Calculated properties

## bond-breaking step HCOOH* → HCO* + OH* on Ir(111) with a pre-adsorbed (Cp) layer of 1.9 nm⁻², 1.61 nm² cell
optB88-vdW//rev-vdW-DF2 results
remark: not checked against measurements; the layer has a lower arrangement that the search missed
reaction energy at infinite separation of the adsorbed species: -0.04 eV

## (1̄11) surface of HfF₄, reaction Hf* + 4 F* + 4 HCl(g) → Hf vacancy + HfCl4(g) + 4 HF(g) at a top Hf atom (originally bonded to 6 F), 1.78 nm² cell
rev-vdW-DF2//r2SCAN+rVV10 results
remark: r2SCAN+rVV10 missed its lab check on which materials etch
overall ΔE per removed atom: 3.18 eV

## gas-phase ion-pair formation e⁻ + SnMe3(O2CH) → SnMe2(O2CH)⁺ + CH3⁻ + e⁻
CCSD(T)//ωB97X-D3(BJ) results
remark: not checked against measurements
thermodynamic threshold (T = 0 K): 9.10 eV

## supported Pt_4 cluster on θ-TaN(0001) terminated by a complete NH layer at the next N positions, unreacted with the surface
r2SCAN+rVV10 results
remark: this method missed its lab check; a lower flat form between the capping groups may have been missed; a larger cell may hold a lower, longer shape; rests on an intact structure that is metastable against reacting with the surface; the program warned about an electronic state; the slab's magnetism may be an artefact; an idealized termination
heaped or upright minus flat-lying energy difference: -1.34 eV

## CH₃OH* decomposition into CH₃* and OH* on the Ru(101̄5) surface carrying 1.2 chd per nm², 1.69 nm² cell, chd: 1,3-cyclohexadiene
optB88-vdW//rev-vdW-DF2 results
remark: the same calculation in rev-vdW-DF2 missed its lab check on clean surfaces' barriers; the clean surface was searched harder than the layer; the clean surface's cell may differ in width
transition-state destabilization relative to the clean surface, both energies referenced to the gas (positive = less stable): 0.40 eV

## Rh substituting for one N atom 2.1 Å below the (100) surface of TiN
r2SCAN+rVV10 on rescaled rev-vdW-DF2 geometries results
remark: the same calculation in rev-vdW-DF2 missed its lab check on pure metals
energy to substitute Rh for N, with Rh from Rh(s) and N released as gaseous NH₃ minus 3/2 H₂: 6.08 eV
segregation energy ΔE_seg referenced to a like site 4.3 Å beneath the surface (negative values favour this site): -0.30 eV

## the gas-phase dissociative ionization e⁻ + PtCp2 → PtCp⁺ + Cp + 2 e⁻
B2GP-PLYP-D3(BJ)//ωB97X-D3(BJ) results
remark: not checked against measurements; a ground state's spin is unsure
thermodynamic threshold (T = 0 K): 10.68 eV

## a-SiO₂ (4.1 OH/nm²), reaction O-H* + O-SiMe(OMe)2* → (O)2SiMe(OMe)* + MeOH (later ligand exchange; following O-H* + SiMe(OMe)3 → O-SiMe(OMe)2* + MeOH; the grafted Si is bonded to one O of the surface), 1.45 nm² cell
rev-vdW-DF2//r2SCAN+rVV10 results
remark: r2SCAN+rVV10 missed its lab check on barriers; one patch of a glass that a learned potential made
activation energy Ea: 1.12 eV
reverse barrier height measured from the adsorbed product state: 0.79 eV

## β-Si3N4 (P63/m), Hf on Si's site next to interstitial O, charge -1, spin 1/2, about C1 symmetry, nucleus: O with 1 Si at 1.79 Å, 1 Hf at 2.04 Å and 1 N at 2.06 Å, part of the defect and with the most spin
HSE06 results
remark: this charge is never the stable one
isotropic hyperfine parameter a for ¹⁷O: -39.2 MHz
anisotropic ¹⁷O hyperfine coupling constant b (A∥ = a + 2b): -81.0 MHz
¹⁷O quadrupole coupling constant: -6.18 MHz
EFG asymmetry (Vxx − Vyy)/Vzz: 0.47
atomic spin population (Voronoi partitioning): 0.489 electrons
s-orbital spin population in the atom's PAW sphere: 0.008 electrons

## 4H-SiC, pair made of a titanium-for-silicon substitution and an oxygen interstitial defect, 4H polytype, charge +1, spin 1/2, on the quasi-cubic site of Si, about Cs symmetry, nucleus: Si with 1 O at 1.69 Å and 3 C at 1.83 to 1.86 Å, 2.67 Å from the atom with the most spin
r2SCAN on HSE06 geometries results
atomic spin population (Voronoi partitioning): 0.012 electrons

## monoclinic ZrO2 (P21/c), Si on Zr's site next to Si on Zr's site, charge +1, C1 symmetry
PBEsol at r2SCAN's lattice results
mean Si–O distance (4 O neighbours) at the defect Si with the shorter distance to its nearest O, 72-site cell, 1 k-point: 1.661 angstrom
mean Si–O distance (3 O neighbours) at the defect Si with the longer distance to its nearest O, 72-site cell, 1 k-point: 1.801 angstrom

## Cu(100) (clean surface), surface Cu atom (bonded to 8 Cu, and to Cl of the adsorbate; 0.1 Å above the adsorbate-free surface's top heavy atom; one of 3 alike) beside reacted SiHCl3 (split into Cl2HSi (on Cu) and Cl (on Cu)), coverage 0.99 per nm²
RPBE ΔSCF on r2SCAN+rVV10 geometries results
remark: its lab check passed, but had no case like this; other products may be lower
Cu 2p3/2 core-level binding energy relative to EF (calibrated against one experimental peak): 932.49 eV
XPS chemical shift of Cu 2p3/2 from the substrate component: -0.32 eV